Relaxed structures from a DFT study of Fe on Ga's site at the Ga core of the perfect 60° dislocation in GaAs (F-43m)

They can include metastable forms and reference structures, such as a clean host or a free molecule. Learned potentials proposed many of the starting structures, and made any amorphous part.

The defect in the dipole's cell (As288FeGa287, net moment 5 μB), relaxed in r2SCAN:
576
Lattice="18.9511 -19.7375 -0.8986 22.6495 19.7375 0.508 0 0 16.0337" pbc="T T T"
As 24.823 -0.433 -0.228
As 23.016 -3.71 0.012
Ga 18.337 -2.881 -0.001
Ga 25.321 -2.87 0.014
Ga 23.181 -6.174 0.14
As 16.102 -3.755 0.085
As 20.646 -16.859 0.211
Ga 23.026 -16.027 0.207
As 23.192 -13.56 0.239
As 25.609 -10.276 0.232
Ga 20.935 -9.457 0.219
As 20.876 -6.995 0.16
As 27.957 -6.92 0.206
Ga 16.271 -6.196 0.222
As 30.336 -3.434 0.189
Ga 16.125 -16.035 0.27
As 16.278 -13.581 0.328
Ga 25.555 -12.767 0.252
Ga 18.582 -12.74 0.266
As 18.627 -10.285 0.265
Ga 27.954 -9.44 0.27
Ga 30.299 -5.992 0.272
Ga 14.071 -9.479 0.389
As 14.014 -7.057 0.391
Ga 11.646 -3.018 0.417
As 11.139 -0.644 0.385
As 11.787 -10.288 0.513
Ga 32.876 -2.737 0.495
Ga 9.476 -6.369 0.622
As 7.162 -7.048 0.727
As 9.471 -3.987 0.746
As 40.426 -0.436 0.665
As 33.502 -0.316 0.738
Ga 35.914 0.447 0.695
As 36.462 2.869 0.839
Ga 5.17 -2.856 0.877
Ga 1.198 0.443 1.048
Ga 32.139 3.972 1.009
Ga 34.446 7.045 0.963
As 5.709 -0.44 1.074
Ga 8.135 0.33 1.068
As 8.823 2.743 1.139
As 29.903 3.113 1.145
As 32.133 6.36 1.062
Ga 27.562 7.077 1.241
Ga 29.815 10.282 1.165
Ga 11.358 3.449 1.265
As 11.316 6.001 1.25
Ga 13.651 6.923 1.326
As 13.657 9.445 1.275
As 27.523 9.497 1.259
Ga 16.001 10.272 1.349
Ga 25.331 13.589 1.341
Ga 25.445 3.744 1.413
As 18.405 6.152 1.407
As 25.314 6.189 1.354
Ga 20.711 6.983 1.403
As 20.669 9.444 1.377
Ga 22.974 10.282 1.352
As 23.027 12.738 1.381
As 16.063 12.76 1.355
Ga 18.423 13.557 1.398
As 25.502 16.041 1.421
As 14.447 -0.545 1.544
As 16.253 2.834 1.462
As 23.211 2.861 1.504
Ga 18.554 3.686 1.491
As 18.62 16.022 1.459
Ga 20.995 16.865 1.467
As 21.364 -0.441 1.75
Ga 16.675 0.385 1.667
Ga 23.619 0.422 1.732
As 28.274 -0.356 1.774
As 19.521 -3.718 2.024
Ga 21.796 -2.882 1.985
As 26.604 -3.657 2.063
Ga 14.934 -2.93 2.072
Ga 28.948 -2.77 2.122
Ga 30.269 0.906 2.067
Ga 19.539 -16.022 2.224
Ga 22.041 -12.734 2.242
As 22.095 -10.269 2.231
Ga 24.425 -9.454 2.225
As 17.423 -7.014 2.227
As 24.39 -6.978 2.161
Ga 19.701 -6.173 2.156
Ga 26.716 -6.137 2.186
As 17.202 -16.882 2.261
As 19.711 -13.564 2.264
Ga 15.184 -12.729 2.347
As 29.119 -10.318 2.294
Ga 17.487 -9.46 2.276
As 31.475 -6.886 2.308
As 15.202 -10.295 2.376
Ga 12.873 -6.264 2.413
As 12.751 -3.852 2.4
Ga 10.641 -9.52 2.541
Ga 33.853 -6.121 2.454
As 34.014 -3.636 2.506
As 10.615 -7.122 2.599
Ga 36.451 -2.861 2.57
As 36.97 -0.431 2.688
Ga 39.353 0.422 2.679
Ga 6.074 -6.206 2.755
Ga 8.461 -3.095 2.793
Ga 32.571 0.732 2.787
As 6.158 -3.775 2.856
Ga 35.464 3.791 2.864
As 35.542 6.213 2.945
As 2.27 -0.414 3.047
As 33.173 3.087 2.982
As 9.049 -0.728 3.095
Ga 4.649 0.436 3.077
As 5.206 2.863 3.108
Ga 7.654 3.619 3.138
Ga 30.997 7.118 3.089
As 30.966 9.519 3.147
Ga 28.761 3.906 3.167
As 7.761 6.111 3.162
As 28.719 6.313 3.228
Ga 10.14 6.889 3.234
As 12.668 2.704 3.308
As 24.113 9.457 3.349
Ga 12.487 10.319 3.258
Ga 26.394 10.307 3.279
As 26.426 12.743 3.329
Ga 13.147 0.233 3.427
As 26.598 2.915 3.423
Ga 14.988 3.636 3.423
As 14.879 6.122 3.354
As 21.883 6.161 3.413
Ga 17.206 6.966 3.398
Ga 24.161 7.008 3.362
As 17.179 9.444 3.362
Ga 19.508 10.264 3.381
As 19.571 12.73 3.399
Ga 21.9 13.565 3.395
Ga 24.432 16.89 3.441
As 19.766 2.858 3.52
Ga 22.039 3.704 3.492
As 22.096 16.023 3.461
As 17.9 -0.446 3.719
Ga 20.159 0.411 3.712
Ga 27.043 0.499 3.725
As 24.823 -0.433 3.78
As 23.016 -3.709 4.02
Ga 18.337 -2.881 4.006
Ga 25.321 -2.87 4.023
Ga 23.182 -6.173 4.149
As 16.102 -3.755 4.094
As 20.647 -16.86 4.22
Ga 23.027 -16.026 4.216
As 23.191 -13.559 4.246
As 25.609 -10.275 4.239
Ga 20.928 -9.451 4.231
As 20.876 -6.991 4.171
As 27.958 -6.92 4.215
Ga 16.271 -6.195 4.232
As 30.337 -3.434 4.198
Ga 16.125 -16.035 4.278
As 16.278 -13.581 4.337
Ga 25.555 -12.767 4.261
Ga 18.582 -12.741 4.276
As 18.625 -10.285 4.276
Ga 27.954 -9.44 4.279
Ga 30.299 -5.991 4.281
Ga 14.072 -9.479 4.396
As 14.014 -7.058 4.399
Ga 11.646 -3.018 4.426
As 11.139 -0.644 4.393
As 11.788 -10.288 4.521
Ga 32.876 -2.737 4.503
Ga 9.476 -6.369 4.631
As 7.163 -7.048 4.735
As 40.426 -0.436 4.674
As 33.502 -0.316 4.747
Ga 35.914 0.447 4.703
As 9.472 -3.987 4.754
As 36.462 2.869 4.848
Ga 5.169 -2.856 4.886
Ga 32.139 3.972 5.018
Ga 34.446 7.045 4.971
As 5.708 -0.44 5.083
Ga 8.134 0.329 5.077
Ga 1.198 0.443 5.058
As 8.823 2.742 5.148
As 32.133 6.36 5.07
As 29.903 3.113 5.153
Ga 27.563 7.077 5.25
Ga 29.816 10.282 5.174
Ga 11.358 3.449 5.274
As 11.316 6.001 5.259
Ga 13.651 6.923 5.335
As 13.657 9.445 5.284
As 27.524 9.497 5.267
Ga 25.331 13.589 5.35
Ga 25.445 3.744 5.421
As 18.405 6.153 5.416
As 25.314 6.189 5.362
Ga 20.711 6.983 5.412
As 20.669 9.444 5.385
Ga 16.002 10.272 5.357
Ga 22.973 10.282 5.36
As 23.027 12.738 5.39
As 16.063 12.761 5.363
Ga 18.423 13.557 5.406
As 25.502 16.041 5.43
As 16.253 2.835 5.47
As 23.211 2.861 5.512
Ga 18.555 3.687 5.499
As 18.62 16.022 5.468
Ga 20.995 16.865 5.476
As 14.447 -0.545 5.553
Ga 16.675 0.386 5.675
Ga 23.619 0.422 5.74
As 21.364 -0.441 5.758
As 28.274 -0.356 5.782
As 19.521 -3.717 6.032
Ga 21.796 -2.882 5.994
As 26.604 -3.656 6.072
Ga 14.934 -2.93 6.08
Ga 28.948 -2.77 6.13
Ga 30.269 0.906 6.076
Ga 19.539 -16.021 6.232
As 22.096 -10.268 6.237
Ga 24.425 -9.453 6.233
As 17.423 -7.014 6.237
As 24.39 -6.977 6.17
Ga 19.701 -6.172 6.168
Ga 26.716 -6.137 6.195
As 17.202 -16.882 6.269
As 19.712 -13.563 6.273
Ga 22.042 -12.734 6.25
As 29.119 -10.318 6.302
Ga 17.488 -9.46 6.287
As 31.476 -6.886 6.316
Ga 15.184 -12.729 6.356
As 15.203 -10.295 6.385
Ga 12.873 -6.264 6.422
As 12.751 -3.852 6.409
Ga 10.643 -9.52 6.549
Ga 33.853 -6.121 6.463
As 34.014 -3.636 6.514
As 10.616 -7.122 6.608
Ga 36.451 -2.861 6.579
As 36.97 -0.431 6.696
Ga 39.353 0.422 6.687
Ga 6.074 -6.207 6.764
Ga 8.461 -3.095 6.801
Ga 32.571 0.732 6.795
As 6.158 -3.775 6.864
Ga 35.464 3.791 6.872
As 33.173 3.087 6.99
As 35.542 6.213 6.953
As 9.049 -0.728 7.103
As 2.27 -0.414 7.056
Ga 4.649 0.437 7.086
As 5.205 2.864 7.117
Ga 7.654 3.619 7.147
Ga 30.998 7.118 7.098
Ga 28.761 3.906 7.175
As 7.761 6.111 7.17
As 28.719 6.314 7.236
Ga 10.14 6.889 7.242
As 30.967 9.519 7.156
As 12.668 2.704 7.316
Ga 12.487 10.319 7.267
Ga 26.394 10.307 7.287
As 26.426 12.743 7.337
Ga 13.147 0.233 7.435
As 26.598 2.915 7.431
Ga 14.988 3.636 7.431
As 14.879 6.122 7.363
As 21.883 6.161 7.421
Ga 17.206 6.966 7.406
Ga 24.161 7.008 7.37
As 17.179 9.444 7.37
As 24.113 9.457 7.357
Ga 19.508 10.264 7.389
As 19.571 12.73 7.407
Ga 21.9 13.565 7.404
Ga 24.432 16.89 7.45
As 19.766 2.858 7.529
Ga 22.039 3.705 7.501
As 22.096 16.023 7.47
As 17.899 -0.444 7.727
Ga 20.159 0.411 7.72
Ga 27.043 0.499 7.733
As 24.823 -0.433 7.788
As 23.016 -3.709 8.028
Ga 18.336 -2.877 8.012
Ga 25.321 -2.87 8.031
As 16.102 -3.755 8.103
As 20.646 -16.858 8.229
Ga 23.026 -16.025 8.226
As 25.61 -10.276 8.246
Ga 20.935 -9.455 8.244
As 20.875 -6.993 8.182
As 27.958 -6.92 8.224
Ga 16.271 -6.195 8.242
Ga 23.18 -6.173 8.159
As 30.336 -3.434 8.206
Ga 16.125 -16.034 8.287
As 16.278 -13.58 8.346
As 23.191 -13.557 8.254
Ga 25.555 -12.766 8.269
Ga 18.583 -12.74 8.285
As 18.628 -10.285 8.287
Ga 27.955 -9.439 8.288
Ga 30.299 -5.991 8.289
Ga 14.075 -9.479 8.405
As 14.015 -7.057 8.408
Ga 11.646 -3.018 8.434
As 11.139 -0.644 8.402
As 11.789 -10.287 8.531
Ga 32.876 -2.737 8.512
Ga 9.476 -6.369 8.639
As 7.162 -7.049 8.743
As 40.426 -0.436 8.682
Ga 35.914 0.447 8.712
As 9.471 -3.987 8.763
As 33.502 -0.316 8.755
Ga 5.17 -2.856 8.894
As 36.463 2.869 8.856
Ga 32.139 3.972 9.026
Ga 34.447 7.045 8.979
As 5.709 -0.44 9.091
Ga 8.135 0.33 9.085
Ga 1.198 0.443 9.066
As 32.133 6.36 9.078
As 8.823 2.743 9.156
As 29.903 3.113 9.162
Ga 29.815 10.282 9.182
Ga 11.358 3.449 9.282
As 11.316 6.002 9.267
Ga 13.651 6.923 9.343
Ga 27.563 7.077 9.258
As 13.657 9.445 9.292
As 27.523 9.497 9.275
Ga 25.445 3.744 9.429
As 18.405 6.153 9.424
As 25.314 6.189 9.371
Ga 20.711 6.983 9.42
As 20.669 9.444 9.394
Ga 16.001 10.272 9.366
Ga 22.973 10.282 9.369
As 23.027 12.738 9.398
As 16.063 12.761 9.372
Ga 18.423 13.557 9.415
Ga 25.331 13.589 9.358
As 25.502 16.041 9.438
As 16.252 2.835 9.479
As 23.211 2.861 9.521
Ga 18.554 3.687 9.508
As 18.62 16.022 9.476
Ga 20.995 16.865 9.484
As 14.446 -0.544 9.561
Ga 16.675 0.386 9.684
Ga 23.619 0.422 9.749
As 21.364 -0.44 9.766
As 28.274 -0.357 9.79
As 19.519 -3.711 10.039
Ga 21.796 -2.881 10.002
As 26.604 -3.657 10.08
Ga 14.934 -2.93 10.089
Ga 28.948 -2.77 10.138
Ga 30.268 0.906 10.084
Ga 19.539 -16.019 10.242
Ga 24.42 -9.457 10.238
As 17.425 -7.014 10.246
As 24.387 -6.979 10.179
Ga 19.702 -6.164 10.178
Ga 26.714 -6.138 10.203
As 17.202 -16.882 10.278
As 19.712 -13.56 10.283
Ga 22.042 -12.726 10.259
As 22.084 -10.257 10.268
As 29.118 -10.318 10.311
Ga 17.493 -9.462 10.301
As 31.475 -6.886 10.325
Ga 15.184 -12.728 10.364
As 15.205 -10.294 10.395
Ga 12.872 -6.264 10.431
As 12.751 -3.852 10.417
Ga 33.853 -6.121 10.471
As 34.014 -3.636 10.523
Ga 10.641 -9.52 10.557
As 10.615 -7.122 10.616
Ga 36.451 -2.861 10.587
As 36.97 -0.431 10.705
Ga 39.353 0.422 10.696
Ga 6.074 -6.207 10.772
Ga 8.461 -3.095 10.809
Ga 32.571 0.732 10.803
As 6.158 -3.776 10.873
Ga 35.465 3.791 10.88
As 33.173 3.087 10.999
As 35.542 6.213 10.962
As 9.049 -0.728 11.112
As 2.27 -0.414 11.064
Ga 4.649 0.437 11.094
As 5.206 2.864 11.125
Ga 30.997 7.117 11.106
Ga 7.654 3.62 11.155
Ga 28.761 3.906 11.183
As 7.761 6.112 11.179
As 28.718 6.313 11.245
As 30.966 9.518 11.164
As 12.668 2.704 11.325
Ga 10.139 6.889 11.251
Ga 12.487 10.319 11.276
Ga 26.394 10.307 11.296
As 26.426 12.742 11.346
Ga 13.147 0.233 11.444
As 26.597 2.914 11.44
Ga 14.988 3.636 11.44
As 14.878 6.123 11.371
As 21.883 6.16 11.429
Ga 17.206 6.966 11.415
Ga 24.161 7.008 11.379
As 17.179 9.444 11.379
As 24.113 9.457 11.365
Ga 19.508 10.264 11.398
As 19.571 12.73 11.416
Ga 21.9 13.565 11.412
As 19.766 2.858 11.537
Ga 22.039 3.704 11.509
As 22.096 16.023 11.478
Ga 24.432 16.89 11.458
As 17.899 -0.445 11.736
Ga 20.158 0.411 11.729
Ga 27.043 0.498 11.742
As 24.822 -0.434 11.797
As 23.015 -3.708 12.037
Ga 18.337 -2.879 12.023
Ga 25.322 -2.872 12.04
As 16.102 -3.755 12.111
As 20.647 -16.859 12.237
Ga 23.026 -16.023 12.233
Fe 20.934 -9.446 12.249
As 20.868 -7.014 12.181
As 27.957 -6.921 12.232
Ga 16.271 -6.195 12.249
Ga 23.173 -6.175 12.165
As 30.336 -3.435 12.215
Ga 16.125 -16.036 12.295
As 23.19 -13.555 12.263
Ga 25.554 -12.765 12.277
Ga 18.579 -12.735 12.293
As 18.657 -10.277 12.298
As 25.604 -10.275 12.256
Ga 27.951 -9.441 12.296
Ga 30.298 -5.992 12.298
As 16.276 -13.581 12.354
Ga 14.072 -9.479 12.413
As 14.014 -7.057 12.416
Ga 11.646 -3.018 12.443
As 11.139 -0.644 12.41
As 11.787 -10.288 12.538
Ga 32.876 -2.737 12.52
Ga 9.475 -6.369 12.648
As 40.427 -0.436 12.69
Ga 35.913 0.446 12.72
As 7.162 -7.049 12.752
As 9.472 -3.987 12.771
As 33.502 -0.316 12.764
Ga 5.169 -2.856 12.903
As 36.462 2.869 12.865
Ga 32.139 3.972 13.035
Ga 34.446 7.045 12.988
As 5.709 -0.44 13.1
Ga 8.135 0.33 13.094
Ga 1.198 0.443 13.074
As 32.133 6.36 13.087
As 8.823 2.743 13.164
As 29.903 3.112 13.17
Ga 29.815 10.282 13.191
Ga 11.357 3.45 13.29
As 11.315 6.002 13.276
Ga 27.562 7.077 13.267
As 13.657 9.445 13.301
As 27.523 9.496 13.284
Ga 25.445 3.744 13.438
As 18.405 6.153 13.433
As 25.314 6.189 13.379
Ga 13.651 6.923 13.352
Ga 20.711 6.983 13.429
As 20.669 9.444 13.402
Ga 16.001 10.272 13.374
Ga 22.973 10.282 13.377
As 23.027 12.738 13.407
As 16.063 12.76 13.38
Ga 18.423 13.557 13.423
Ga 25.331 13.589 13.367
As 25.502 16.041 13.446
As 16.252 2.835 13.487
As 23.21 2.86 13.529
Ga 18.554 3.686 13.516
As 18.62 16.022 13.484
Ga 20.995 16.865 13.492
As 14.446 -0.544 13.57
Ga 16.675 0.386 13.692
As 21.363 -0.441 13.775
As 28.274 -0.357 13.799
Ga 23.619 0.421 13.758
As 19.52 -3.716 14.049
Ga 21.796 -2.882 14.011
As 26.604 -3.658 14.089
Ga 14.934 -2.93 14.097
Ga 28.948 -2.771 14.147
Ga 30.269 0.905 14.092
Ga 19.538 -16.02 14.248
As 22.082 -10.263 14.233
As 24.386 -6.98 14.185
Ga 19.703 -6.172 14.177
Ga 26.713 -6.139 14.211
As 17.202 -16.882 14.286
As 19.712 -13.561 14.288
Ga 22.043 -12.729 14.27
As 29.118 -10.318 14.319
Ga 17.487 -9.463 14.297
Ga 24.417 -9.458 14.252
As 17.425 -7.015 14.251
As 31.475 -6.886 14.333
Ga 15.183 -12.729 14.373
As 15.2 -10.295 14.402
Ga 12.872 -6.264 14.438
As 12.751 -3.852 14.426
Ga 33.853 -6.121 14.479
As 34.014 -3.636 14.531
Ga 10.641 -9.52 14.566
As 10.615 -7.122 14.624
Ga 36.451 -2.861 14.595
As 36.97 -0.431 14.713
Ga 39.353 0.422 14.704
Ga 6.074 -6.207 14.78
Ga 8.461 -3.095 14.818
Ga 32.571 0.732 14.812
As 6.158 -3.776 14.881
Ga 35.464 3.79 14.889
As 33.172 3.087 15.007
As 35.541 6.212 14.97
As 9.049 -0.728 15.12
As 2.27 -0.414 15.072
Ga 4.649 0.437 15.102
As 5.206 2.864 15.133
Ga 30.997 7.118 15.115
Ga 7.654 3.62 15.163
Ga 28.761 3.906 15.192
As 7.761 6.112 15.187
As 30.966 9.519 15.172
As 12.668 2.704 15.333
As 28.719 6.313 15.253
Ga 10.139 6.889 15.259
Ga 12.487 10.319 15.284
Ga 26.394 10.307 15.304
As 26.598 2.915 15.448
Ga 14.988 3.636 15.448
As 14.878 6.122 15.38
As 21.883 6.16 15.438
Ga 17.206 6.966 15.423
Ga 24.161 7.008 15.387
As 17.179 9.444 15.387
As 24.113 9.457 15.374
Ga 19.508 10.264 15.406
As 19.571 12.73 15.424
As 26.426 12.742 15.354
Ga 21.9 13.565 15.421
Ga 13.147 0.233 15.452
As 19.766 2.858 15.546
Ga 22.039 3.704 15.518
As 22.096 16.023 15.486
Ga 24.432 16.89 15.466
As 17.899 -0.446 15.744
Ga 20.159 0.411 15.738
Ga 27.043 0.499 15.75
